DFT results

At the DFT-LDA level, a (110)-oriented CsUAuTe3 surface in No. 63 (12.5 Å film) shows a D(E) averaged from about 0.2 eV below to about 0.2 eV above E_F of 1.643 states/eV per atom, a degree of spin polarisation around E_F of 100 % and a largest single-site spin moment (m_max) of 2.057 μ_B.
At the MS0 level, a (11-20)-oriented Cs2Rb2HgBi2 surface in No. 166 (15.9 Å film) shows an ionization potential of 2.72 eV.
According to DFT (PBEsol), a neutral missing carbon atom (site 1 of 3) in a sheet of copper(II) tetracyanoborate (19-atom cell) (remark: doubtful) has an electron affinity (EA) of 6.71 eV.
According to r2SCAN+SOC, the (10-10) surface of Sc2SiTe in R-3m (5.7 Å film) has a calculated electronic band gap of 0.00 eV.
At the r2SCAN+D3(BJ) level, a vanadium atom occupying a hafnium lattice site in NaBiHf2O6 in No. 12 (1 in 6) shows a net spin magnetic moment per cell of 1 μ_B.
At the hybrid DFT (HSE06) level, a (110)-oriented ScAgZn2 surface in No. 216 (6.8 Å film) (remark: doubtful: it includes the strain energy of another functional's geometry) shows a γ_surf of 1.16 J m⁻².
At the DFT-LDA level, a (010)-oriented BiMnSe3 surface in No. 11 (12.7 Å film) shows an electron work function of 5.02 eV.
At the DFT-LDA level, the (100) surface of Sr2In3Bi2 in C2/m (5.6 Å film) (remark: doubtful) shows an electron work function of 3.28 eV.
According to MACE-MPA-0 (machine-learned potential), HfTiTa2Se8 in No. 2 (remark: doubtful: it includes the strain energy of another functional's geometry) has a ΔH_f of -1.01 eV per atom.
At the PET-OMAD-S (machine-learned potential) level, a (100)-oriented Pb4S3Se surface in No. 59 (8.4 Å film) shows a γ_surf of 0.35 J m⁻².
According to HSE12, a (001)-oriented SrCu2In5 surface in No. 12 (8.1 Å film) has a D(E) averaged from about 0.2 eV below to about 0.2 eV above E_F of 0.364 states/eV per atom.
At the DFT (PBEsol) level, a (001)-oriented orthorhombic rhodium germanide surface (12.9 Å film) shows a D(E) averaged from about 0.2 eV below to about 0.2 eV above E_F of 0.467 states/eV per atom.